DFT results

## a free-standing (001) film of 8 cation layers cut from monoclinic (P21/c) HfO2, with 2 H2O taken up on each face per 26 Å² cell
HSE06 on r2SCAN+rVV10 geometries results
remark: not checked against measurements
energy relative to the bulk monoclinic (P21/c) phase and free H2O at 0 K: 6.0 meV per cation

## HF adsorbed on Si/Ti-terminated Ti5Si3(0001)
rev-vdW-DF2 results
remark: the program warned about an electronic state
zero-point energy change on adsorption: 0.01 eV
net Bader charge on the adsorbate: -0.16 e
work function change on adsorption (one adsorbate per 1.44 nm²): 0.03 eV
highest harmonic wavenumber of the adsorbate: 2633 cm-1

## gaseous Nb(O)Me, name: methyloxoniobium
PBE0-D3(BJ)//ωB97X-D3(BJ) results
remark: not checked against measurements
vertical ionization energy: 7.42 eV
adiabatic ionization energy: 7.33 eV
vertical electron affinity: 0.85 eV

## Ru(0001) at a terrace loading of 8.9 F/nm², etch step *RuOF2 + *F → RuOF3(g) (the Ru is an adatom, and takes F from the terrace), surface area of 1.01 nm² per cell
transition-state theory on rev-vdW-DF2//r2SCAN+rVV10 results
remark: not checked against measurements; its electronic state is in doubt; the products lie above the transition state
log10 of the rate constant of crossing the barrier in s⁻¹ (25 °C): 4.9
log10 of the rate constant of crossing the barrier in s⁻¹ (250 °C): 8.4
log10 of the rate constant of crossing the barrier in s⁻¹ (600 °C): 10.3

## Au-for-W substitution in amorphous WN, site-averaged
DFT (r2SCAN) results
remark: not checked against measurements; a learned potential made the glass; some hops differ from the host atom's; only 2 sites gave a value; sites were chosen for an easy hop of the host's atom
binding energy to a neighbouring W vacancy (positive if they attract): -0.44 eV

## (111) surface of iridium with 25% of its fcc hollows occupied by oxygen in a 2×2 superstructure, surface Ir atom (bonded to 9 Ir, and to Si of the adsorbate; 1.2 Å below the adsorbate-free surface's top heavy atom) beside reacted SiH2I2 (split into HISi (on Ir and O), OH (with O from the slab, with no bond to the surface) and I (on Ir)), adsorbed at an areal density of 0.98/nm²
r2SCAN on r2SCAN+rVV10 geometries results
remark: other products may be lower
Bader charge of Ir (ground state): -0.60 e
Bader charge of Ir (with the core hole, counting its charge): -0.72 e

## S at the Σ3 (110) twist grain boundary in bcc Mo, 1.19 solute atoms per nm²
DFT-PBEsol results
remark: the same calculation in r2SCAN missed its lab check
segregation energy from its most stable site in bulk Mo (negative if bound) (most stable site): -0.53 eV

## Mg substituting for Al at the (101)[010] symmetric tilt grain boundary in θ-CuAl₂, with 1.08 solute atoms per square nanometre
PBEsol + Landauer transport results
remark: the same calculation in r2SCAN missed its lab check on pure metals' clean boundaries; a lower structure of the clean boundary exists; may not be converged
specific resistance added to the clean boundary's: 0.020 fΩ m²
specific resistance: 0.657 fΩ m²
mean electron reflection probability: 39.9 %
Landauer conductance per area: 0.6077 ×10¹⁵ S/m²

## the third transition state in the aqueous cleavage of the Si-O bond of SiF3-OSiH3 (a cluster model of SiO2) by water (helped by ethylenediamine), 3 further explicit waters, etchant at 1 mol/L, associative path; at this point: Si-O breaks and H transfer
ωB97M-V/SMD//B3LYP-D4 results
Si-O Wiberg bond order (bond to the leaving group): 0.14
intrinsic atomic orbital charge on the central Si: 1.96 e
intrinsic atomic orbital charge on the leaving O: -0.90 e

## the gas-phase reaction NbEtCl4 → NbCl4 + Et
a collision-limit estimate on ωB97M(2)//PBE0-D3(BJ) results
remark: not checked against measurements
log10 of an upper bound on the high-pressure rate constant in s⁻¹ (200 °C): 2.1
log10 of an upper bound on the high-pressure rate constant in s⁻¹ (300 °C): 5.1
log10 of an upper bound on the high-pressure rate constant in s⁻¹ (400 °C): 7.2

## AlN (space group P63mc), Mn on Al's site at the I2 stacking fault on (0001), charge -1
PBEsol on r2SCAN geometries results
remark: not checked against measurements
segregation energy (on the site nearest the fault plane, negative if bound, from the side of the polar fault on which the guest's energy is lower): 0.016 eV
segregation energy (on the lowest site near the fault, negative if bound, from the side of the polar fault on which the guest's energy is lower): -0.075 eV

## monoclinic (P21/c) Hf0.5Zr0.5O2 with Ti on 12.5% of the cation sites, stress-free, one quasi-random Hf14Zr14Ti4O64 cell
r2SCAN+rVV10 results
remark: not checked against measurements
Hill bulk modulus: 176 GPa
Hill shear modulus: 95 GPa